Computed values

Within r²SCAN, a complex of magnesium on the hafnium site and tungsten on the hafnium site (MgHf–WHf) in ordered Hf₀.₅Zr₀.₅O₂ (space group Pc) (ferroelectric orthorhombic phase with alternating (001) planes of Hf and Zr, q = 0) (remark: such values missed their lab check) is found to have an initial-state O 1s binding-energy shift from the perfect crystal (one atom 2.9 Å from the defect's centre) of -0.35 eV, an initial-state O 1s binding-energy shift from the perfect crystal (one atom 3.0 Å from the defect's centre) of -0.33 eV, an initial-state O 1s binding-energy shift from the perfect crystal (one atom 3.2 Å from the defect's centre) of 0.54 eV, an initial-state O 1s binding-energy shift from the perfect crystal (one atom 3.7 Å from the defect's centre) of 0.86 eV, an initial-state O 1s binding-energy shift from the perfect crystal (one atom 3.8 Å from the defect's centre) of -0.47 eV and an initial-state O 1s binding-energy shift from the perfect crystal (one atom 3.9 Å from the defect's centre, the lower in value of 2 sorts there) of -0.03 eV.
Within r²SCAN, Ar bound to the Si vacancy in rhodium silicide (space group Pnma) (argon with 6 Rh and 4 Si in its coordination shell) is found to have a shortest Ar-Rh distance of 2.46 Å, a shortest Ar-Si distance of 2.94 Å and a distance of Ar from the nearest ideal Si site (a vacated one) of 0.27 Å.
the aqueous complexation of [V(H₂O)₆]³⁺ with the dianion C₂H₆O₇P₂²⁻ yielding [V(C₂H₆O₇P₂)(H₂O)₄]⁺ plus 2 H₂O (ligand, in any protonation state: 1-hydroxyethane-1,1-diphosphonate) was studied in PBE0-D3(BJ)/SMD//B3LYP-D4 with no outer waters (remark: the same calculation in ωB97M-V/SMD missed its lab check; the method's mean absolute error on like measurements is 10.0 log units), where its log10 of the binding constant at 25 °C equals 27.1.
the aqueous cleavage of the Ge-Ge bond of Ge(SiH3)2(OH)-GeH3 (a cluster model of SiGe) by OH⁻ (3 further explicit waters, etchant at 1 mol/L, associative path) was studied in r2SCAN-D4/SMD//B3LYP-D4 (remark: this method missed its lab check), where its Gibbs energy of the second transition state relative to the separated reactants (Ge-Ge breaks, 25 °C) equals 69.2 kJ/mol.
cubic (B1) AlN with 2.08% cation-site Ti and 2.08% anion-site C substitution (cell and ions relaxed to zero stress, single Al₄₇TiCN₄₇ SQS cell) was studied in r2SCAN+rVV10, where its mean Bader charge of Al equals 2.54 e, its mean Bader charge of Ti equals 2.02 e, its mean Bader charge of N equals -2.53 e and its mean Bader charge of C equals -2.75 e.
An O atom (bonded to 4 Zn; 2.82 Å from the defect) at an O vacancy with one H 3.7 Å away (charge -1; as H on metal; the missing O was bonded to 1 Ga and 3 Zn; the metals nearest to the vacant site are Ga at 1.3 Å, Ga at 1.7 Å, Zn at 2.3 Å, Zn at 3.3 Å and Zn at 3.4 Å) in amorphous In-Ga-Zn oxide (In:Ga:Zn = 1:3:6) was studied in LAK on r2SCAN geometries (remark: such values missed their lab check; a learned potential made the glass; metals trap two of the electrons, and in HSE06 such forms are almost never as stable as charge +1), where its quadrupole coupling C_Q of ¹⁷O equals 1.61 MHz.
The band of the O-H stretch of hydrogen-bonded OH bonded to In and Si (one mode per cell) at the reacting site after the step In-O-H* + HfCl4 → In-O-HfCl3* + HCl (earlier: InMe3 binds at O-H and loses Me as CH4, then H2O replaces the grafted group's Me with OH, releasing CH4 (twice)) on (101) surface of α-cristobalite SiO₂ with 4.9 Q³ silanols/nm² (A_cell = 1.6 nm²) was studied in rev-vdW-DF2 (remark: the product may have lower forms), where its mean length of the stretching bonds equals 1.003 Å.
Within r2SCAN molecular dynamics, one impact of a neutral 50 eV Ne atom on bare Si(100), with buckled dimers (p(2×2)) (incident along the normal, aimed at a point 0.1 Å from the highest Si atom, on a line that passes 0.10 Å from Si at the top and 1.82 Å from Si 1.4 Å below the top, slab at 0 K) (remark: not checked against measurements; the pseudopotentials make the closest collision's repulsion too low; the slab is thin for this impact; one trajectory, not a mean) is found to have a kinetic energy of the reflected Ne of 2.17 eV, a share of its energy that the reflected Ne keeps of 4.3 %, an exit angle of the reflected Ne (from the normal) of 37 degrees and a scattering angle of the reflected Ne (from its incident direction) of 143 degrees.
Within r²SCAN, an O atom (bonded to 3 In and 1 Ga; 3.07 Å from the defect) at an O vacancy (charge 0; the missing O was bonded to 2 In and 1 Ga; nearest metals Ga at 1.6 Å, In at 1.9 Å, In at 2.6 Å, Ga at 3.1 Å and In at 3.6 Å) in amorphous In-Ga oxide (In:Ga = 2:1) (remark: not checked against measurements; a learned potential made the glass; with the core hole its sign may differ) is found to have an initial-state O 1s binding-energy shift (relative to its element's mean in the defect-free film) of 0.09 eV and an initial-state O 1s binding-energy shift (relative to the same atom without the defect) of 0.14 eV.
An O atom (bonded to 4 In at 2.19 to 2.29 Å) in indium zinc oxide (amorphous, 2 In per 1 Zn) (quenched, defect-free, sample ID 7) was studied in LAK on r2SCAN geometries (remark: such values missed their lab check; a learned potential made the glass), where its quadrupole coupling C_Q of ¹⁷O equals -1.85 MHz.
Within LAK on r2SCAN geometries, an O atom (bonded to 1 In, 1 Ga and 2 Zn; 3.51 Å from the defect) at interstitial H (charge -1; as a hydroxyl; nearest metals Zn at 2.6 Å, In at 2.7 Å, Ga at 2.8 Å, In at 2.9 Å and In at 2.9 Å) in In-Ga-Zn oxide (amorphous, 5:1:6 metal atomic ratio) (remark: such values missed their lab check; a learned potential made the glass; it may ionize in a larger cell; metals trap two of the electrons, and in HSE06 such forms are almost never as stable as charge +1) is found to have a quadrupole coupling C_Q of ¹⁷O of -4.72 MHz.
the third intermediate in breaking the Si-N bond of the SiCN model cluster Si(CH₃)₂(NH₂)-NHSiH₃ with H₂F₃⁻ ions in water (3 further explicit waters, etchant at 1 mol/L, associative path; at this point: adduct) was studied in ωB97M-V/SMD//B3LYP-D4, where its Si-N Wiberg bond order (bond to the leaving group) equals 0.35, its intrinsic atomic orbital charge on the central Si equals 1.65 e and its intrinsic atomic orbital charge on the leaving N equals -0.94 e.